DFT results

HSE06 ΔSCF on r2SCAN geometries predicts that a Te–vacancy defect pair (Te_As–V_As) in cubic gallium monoarsenide (charge +2, atom: As with 4 Ga at 2.40 to 2.49 Å, 4.0 Å from the defect) (remark: such values missed their lab check; one k-point can split like atoms by about 0.3 eV) has an EB(As 3d) − EB(As 3d, perfect crystal) of 0.64 eV.
PBEsol ΔSCF on r2SCAN geometries gives Be on B's site next to Si on B's site in cubic BAs (F-43m) (charge 0, atom: As with 2 B at 2.04 Å, 1 Be at 2.13 Å and 1 Si at 2.26 Å, 2.1 Å from the defect) (remark: such values missed their lab check; one k-point can split like atoms by about 0.3 eV) an EB(As 3d) − EB(As 3d, perfect crystal) of -0.34 eV.